[DFT-PBEsol] BaCaAu6Ga2 (No. 99), superlattice with a 1 + 1 repeat: formation energy = -0.5 eV/atom
[DFT-r2SCAN] Zr4TaWAu2 (No. 51), superlattice with a 2 + 2 repeat: formation energy = -0.3 eV/atom
[PET-MAD-S 1.6 (machine-learned potential)] CaCu2Sn2 (No. 12): formation energy = -0.3 eV/atom
[rSCAN] VCrW6 (Pmmm), 1 + 1 superlattice (remark: doubtful: it includes the strain energy of another functional's geometry): formation energy = 0.0 eV/atom